We ran DFT-HSE06 on Al on Si's site next to P on Si's site in Si2N2O in Cmc21 (charge +1, spin 1/2, about C1 symmetry, nucleus: Si with 1 O at 1.62 Å and 3 N at 1.70 to 1.76 Å, 1.76 Å from the atom with the most spin) (remark: the isotropic part lacks core polarization) and found that its ²⁹Si principal hyperfine coupling constant (smallest in magnitude) is 25.0 MHz, its median-magnitude eigenvalue of A(²⁹Si) is 25.1 MHz and its largest-magnitude principal value of the ²⁹Si hyperfine tensor is 25.6 MHz.

We ran DFT-HSE06 on a complex of a substitutional Bi dopant and a substitutional S dopant (Bi_Si–S_Si) in diamond cubic silicon in Fd3̄m, No. 227 (charge 0, spin 1/2, about Cs symmetry, nucleus: Si with 4 Si at 2.34 to 2.36 Å, 5.82 Å from the atom with the most spin, mean of 2 alike) (remark: probably depends on the cell's size; the isotropic part lacks core polarization) and found that its ²⁹Si principal hyperfine coupling constant (smallest in magnitude) is -18.4 MHz, its median-magnitude eigenvalue of A(²⁹Si) is -18.5 MHz and its largest-magnitude principal value of the ²⁹Si hyperfine tensor is -19.7 MHz.

We ran DFT-HSE06 on a complex of Zr-site La and Zr-site La (La_Zr–La_Zr) in zircon (ZrSiO₄) (charge +2, spin 2, about C2 symmetry, nucleus: Si with 4 O at 1.60 to 1.65 Å, 1.65 Å from the atom with the most spin, mean of 2 alike) (remark: the defect's images may have set the spin's place; the isotropic part lacks core polarization) and found that its ²⁹Si principal hyperfine coupling constant (smallest in magnitude) is 6.25 MHz, its median-magnitude eigenvalue of A(²⁹Si) is 6.88 MHz and its largest-magnitude principal value of the ²⁹Si hyperfine tensor is 7.26 MHz.

When a complex of Si-site P and Hf-site Y (P_Si–Y_Hf) in hafnium silicate (HfSiO₄) in I4₁/amd, No. 141 (charge +1, spin 1/2, about Cs symmetry, nucleus: Si with 4 O at 1.59 to 1.69 Å, 1.69 Å from the atom with the most spin) is calculated with DFT-HSE06 (remark: the isotropic part lacks core polarization), the ²⁹Si principal hyperfine coupling constant (smallest in magnitude) is 25.5 MHz, the median-magnitude eigenvalue of A(²⁹Si) is 27.4 MHz and the largest-magnitude principal value of the ²⁹Si hyperfine tensor is 29.6 MHz.

We ran DFT-HSE06 on a complex of Si-site Zr and the K interstitial (Zr_Si–Kᵢ) in low quartz (silica) (charge 0, spin 1/2, about C1 symmetry, nucleus: Si with 4 O at 1.58 to 1.63 Å, 3.23 Å from the atom with the most spin) (remark: this charge is never the stable one; the isotropic part lacks core polarization) and found that its ²⁹Si principal hyperfine coupling constant (smallest in magnitude) is -4.16 MHz, its median-magnitude eigenvalue of A(²⁹Si) is -4.80 MHz and its largest-magnitude principal value of the ²⁹Si hyperfine tensor is -6.24 MHz.

When a complex of Si-site Ga and the F interstitial (Ga_Si–Fᵢ) in 4H-silicon carbide in P6₃mc, No. 186 (4H polytype, charge -1, spin 1/2, on the hexagonal site of Si, about C1 symmetry, nucleus: Si with 1 F at 1.79 Å and 4 C at 1.89 to 1.94 Å, 1.89 Å from the atom with the most spin) is calculated with DFT-HSE06 (remark: this charge is never the stable one; the isotropic part lacks core polarization), the ²⁹Si principal hyperfine coupling constant (smallest in magnitude) is 21.6 MHz, the median-magnitude eigenvalue of A(²⁹Si) is 22.3 MHz and the largest-magnitude principal value of the ²⁹Si hyperfine tensor is 24.4 MHz.

We ran DFT-HSE06 on Si-site Co (Co_Si) in zinc-blende Si₀.₅Ge₀.₅ (an ordered alloy, charge 0, spin 1/2, about C3v symmetry, nucleus: Si with 4 Ge at 2.39 to 2.41 Å, 3.97 Å from the atom with the most spin, mean of 3 alike) (remark: may be spin-contaminated; the isotropic part lacks core polarization) and found that its ²⁹Si principal hyperfine coupling constant (smallest in magnitude) is -16.8 MHz, its median-magnitude eigenvalue of A(²⁹Si) is -18.0 MHz and its largest-magnitude principal value of the ²⁹Si hyperfine tensor is -25.0 MHz.

We ran DFT-HSE06 on Ge on Si's site next to P on Si's site in β-Si3N4 in P63/m (charge 0, spin 1/2, about C1 symmetry, nucleus: Si with 4 N at 1.74 Å, 4.52 Å from the atom with the most spin) (remark: this charge is never the stable one; the isotropic part lacks core polarization) and found that its ²⁹Si principal hyperfine coupling constant (smallest in magnitude) is -15.5 MHz, its median-magnitude eigenvalue of A(²⁹Si) is -15.5 MHz and its largest-magnitude principal value of the ²⁹Si hyperfine tensor is -18.3 MHz.